{"formula": "gaseous InHMe⁻", "case": "anion of: hydrido(methyl)indium", "xc": "ωB97M-V//ωB97X-D3(BJ)", "lowest-energy spin multiplicity": 1}
{"formula": "gaseous IrCl(OH)⁻", "case": "anion of: chloro(hydroxo)iridium", "xc": "ωB97M-V//ωB97X-D3(BJ)", "lowest-energy spin multiplicity": 3}
{"formula": "gaseous Mo(CO)2(N2)", "case": "name: dicarbonyl(dinitrogen)molybdenum", "xc": "ωB97M-V//ωB97X-D3(BJ)", "lowest-energy spin multiplicity": 1}
{"formula": "gaseous Ga(PH3)⁻", "case": "anion of: (phosphine)gallium", "xc": "ωB97M-V//ωB97X-D3(BJ)", "lowest-energy spin multiplicity": 3}
{"formula": "gaseous TiCl(OMe)⁺", "case": "cation of: chloro(methoxo)titanium", "xc": "ωB97M-V//ωB97X-D3(BJ)", "lowest-energy spin multiplicity": 2}
{"formula": "gaseous Mo(EtCp)⁺", "case": "rearranged, cation of: (ethylcyclopentadienyl)molybdenum", "xc": "ωB97M-V//ωB97X-D3(BJ)", "lowest-energy spin multiplicity": 3}
{"formula": "gaseous FeI(CO)4", "case": "name: tetracarbonyliodoiron", "xc": "ωB97M-V//ωB97X-D3(BJ)", "lowest-energy spin multiplicity": 2}
{"formula": "gaseous CBr2I⁺", "case": "cation of: dibromoiodomethyl radical", "xc": "ωB97M-V//ωB97X-D3(BJ)", "lowest-energy spin multiplicity": 1}
{"formula": "gaseous FeH(CO)3", "case": "name: tricarbonylhydridoiron", "xc": "ωB97M-V//ωB97X-D3(BJ)", "lowest-energy spin multiplicity": 2}
{"formula": "gaseous TiClBr", "case": "name: bromochlorotitanium", "xc": "ωB97M-V//ωB97X-D3(BJ)", "lowest-energy spin multiplicity": 3}
{"formula": "gaseous SnFBr2⁺", "case": "cation of: dibromofluorotin", "xc": "ωB97M-V//ωB97X-D3(BJ)", "lowest-energy spin multiplicity": 1}
{"formula": "gaseous Nb(NtBu)", "case": "name: (tert-butylimido)niobium", "xc": "ωB97M-V//ωB97X-D3(BJ)", "lowest-energy spin multiplicity": 4}